First-principles data

[r2SCAN+rVV10] Pt3Si [Pnma], (100) surface, 13.8 Å film: electronic DOS in a window of about ±0.2 eV centered on the Fermi energy = 0.396 states/eV per atom
[r2SCAN] Au₆Ag₅Sn, thin (010)-oriented layer, thickness ≈ 9 Å, indexed as {11-20} in the underlying hexagonal cell, Cu substituted for the outermost Ag: electronic DOS in a window of about ±0.2 eV centered on the Fermi energy = 0.284 states/eV per atom
[HSE12s] (100) orthorhombic Pd₆CuAl₂ surface [Fmmm, No. 69], t_film = 8.0 Å: electronic DOS in a window of about ±0.2 eV centered on the Fermi energy = 0.236 states/eV per atom
[HSE06] Pd5Au7, (100) film, about 13 Å thick ({10-12} on the underlying hexagonal axes), with Cd for the outermost Au: electronic DOS in a window of about ±0.2 eV centered on the Fermi energy = 0.266 states/eV per atom
[r2SCAN+rVV10] Sc4PdCu2Ga [R-3m], (10-10) surface, 6.6 Å film: electronic DOS in a window of about ±0.2 eV centered on the Fermi energy = 0.672 states/eV per atom
[MS-B86bl] NdCu2In [Fm-3m]: electronic DOS in a window of about ±0.2 eV centered on the Fermi energy = 2.075 states/eV per atom, Fermi velocity averaged over the Fermi surface = 1.355 10⁵ m/s, near-E_F spin polarization = 70.96 %, largest on-site spin moment = 2.933 μ_B
[rev-vdW-DF2] (100) tetragonal BaPt₂Al₂ surface [P4/nmm, No. 129], t_film = 8.9 Å (remark: doubtful): electronic DOS in a window of about ±0.2 eV centered on the Fermi energy = 0.453 states/eV per atom
[v2-sregTM] Pd4NiIn5 [P4/mmm], (110) surface, 9.1 Å film: electronic DOS in a window of about ±0.2 eV centered on the Fermi energy = 0.408 states/eV per atom
[HSE06] (10-10) hexagonal Ti₃Ru₂Sn₃ surface [P-62m, No. 189], t_film = 18.8 Å: electronic DOS in a window of about ±0.2 eV centered on the Fermi energy = 0.462 states/eV per atom
[HSE06] MnAu₃, thin (100)-oriented layer, about 8 Å thick, with copper in place of the outermost gold: electronic DOS in a window of about ±0.2 eV centered on the Fermi energy = 0.311 states/eV per atom, near-E_F spin polarization = -19.73 %, largest on-site spin moment = 4.565 μ_B
[PBEsol] YScAuAg, thin (110)-oriented layer, thickness ≈ 10 Å: electronic DOS in a window of about ±0.2 eV centered on the Fermi energy = 0.901 states/eV per atom
[PBEsol] (101) tetragonal Hf₅CuZn₄ surface [P4/mmm, No. 123], t_film = 9.5 Å: electronic DOS in a window of about ±0.2 eV centered on the Fermi energy = 0.973 states/eV per atom
[PBEsol] Ru2Co [P-3m1], (0001) surface, 6.3 Å film: electronic DOS in a window of about ±0.2 eV centered on the Fermi energy = 1.216 states/eV per atom, near-E_F spin polarization = -13.86 %, largest on-site spin moment = 0.778 μ_B
[LDA] (110) inverse Heusler Fe₂CoGe surface, t_film = 4.0 Å (remark: doubtful): electronic DOS in a window of about ±0.2 eV centered on the Fermi energy = 1.084 states/eV per atom, near-E_F spin polarization = -44.52 %
[HSE06] (110) cubic VRuRhZn surface [F-43m, No. 216], t_film = 6.3 Å: electronic DOS in a window of about ±0.2 eV centered on the Fermi energy = 0.570 states/eV per atom
[LDA] (100) tetragonal YFeCrSi₂ surface [I-4m2, No. 119], t_film = 7.7 Å: electronic DOS in a window of about ±0.2 eV centered on the Fermi energy = 0.943 states/eV per atom, near-E_F spin polarization = -2.97 %, largest on-site spin moment = 2.505 μ_B